First-principles data

With HISS, we obtain for Cd2SSe (I41/amd) a calculated band gap of 1.03 eV.
Experiment gives unstrained TaNO (P21/c) a band gap of 2.29 eV. With DD-r²SCANH, we obtain for β-TaNO (P2_1/c) (-1% isotropic strain within the (001) plane) a calculated band gap of 3.16 eV.
With HISS+SOC, we obtain for BaZrCu (P4/nmm) a calculated band gap of 0.00 eV.
Calculations on Ti6PtPd (Pm-3) with HSE yield a calculated band gap of 0.00 eV.
Calculations on Li1 Rh1 S2 (P-3m1) (under +1.5% shear between [0001] and [1-100]) with HSE yield a calculated band gap of 1.89 eV.
Calculations on H1 I2 Rb1 (C2/c) (cell parameters taken from CsHI2) with HSE yield a calculated band gap of 4.65 eV.
Calculations on Au4 In1 La1 Zn1 (I-4m2) with r²SCAN yield a calculated band gap of 0.00 eV.
With HSE, we obtain for Cs2 F2 H4 K3 Na1 (C2) ((001)-plane biaxial strain: +1.5%, cell clamped out of plane) a calculated band gap of 4.15 eV.
Calculations on V2HfWS8 (Pmm2) with HSE06+D3(BJ) yield a calculated band gap of 0.00 eV.
Calculations on As2 Hf1 Pd1 Sr1 (I-4m2) with vdW-DF2 (remark: doubtful: the gap is so narrow that the bands may be crossed or inverted) yield a calculated band gap of 0.06 eV.
With HSE06@PBE, we obtain for Ca2PCl (R-3m) a calculated band gap of 2.32 eV.
Measurements on unstrained Ti0.25Zr0.75 (alloy, α (hcp), P63/mmc) find a band gap of 0 eV (a metal, no gap). Calculations on TiZr3 (P4/mmm) (on the lattice of TiTa3) with HSE yield a calculated band gap of 0.00 eV.
Calculations on Hf1 Se2 Sn1 Te2 (P-3m1) (-1.2% [0001] uniaxial strain) with rev-vdW-DF2 yield a calculated band gap of 0.00 eV.
Calculations on Cd1 K2 Se4 Si1 (I-42m) (cell parameters taken from K2CdSiTe4) with GGA-PBEsol yield a calculated band gap of 1.80 eV.
Calculations on H1 La1 S1 (P6_3/mmc) with GGA-PBEsol yield a calculated band gap of 1.97 eV.
With GGA-PBEsol, we obtain for Ge5 S1 Se3 Te1 (R3m) (-0.5% isotropic strain within the (0001) plane) (remark: doubtful: it relaxed to a cell whose proportions differ from the given one's by over 8%) a calculated band gap of 0.20 eV.
Calculations on Nb1 W3 (Immm) (pressure: 8 GPa) with mBEEF yield a calculated band gap of 0.00 eV.
With HSE, we obtain for Ag1 Ba1 Bi1 (P-6m2) a calculated band gap of 0.00 eV.
With r²SCAN+SOC, we obtain for VPtAl2 (P4/mmm) a calculated band gap of 0.00 eV.
Calculations on Mo1 Nb1 Ru1 Zr1 (F-43m) with HSE yield a calculated band gap of 0.00 eV.
With DD-RSH-CAM+SOC, we obtain for Br6 Cs2 Fr1 K3 (C2/m) a calculated band gap of 7.23 eV.
Calculations on C4 O6 (P2_1/c) (pressure: 4 GPa) with HSE06+D3(BJ) yield a calculated band gap of 5.35 eV.
Calculations on K2 La2 S1 Se3 (P3m1) with vdW-DF-cx yield a calculated band gap of 2.21 eV.
Calculations on Cu1 Ga3 In2 O6 (C2/m) with HSE yield a calculated band gap of 0.00 eV.